When the point defect Pt_Si in beta-Si₃N₄ [P6₃/m] is calculated with r²SCAN, the shortest Pt–N separation, defect charge +2 is 1.84 Å, the displacement of Pt from the lattice site in charge state +2 is 0.28 Å, the shortest Pt–N separation, defect charge +1 is 1.87 Å, the displacement of Pt from the lattice site in charge state +1 is 0.34 Å, the shortest Pt–N separation, defect charge -3 is 2.02 Å and the displacement of Pt from the lattice site in charge state -3 is 0.57 Å.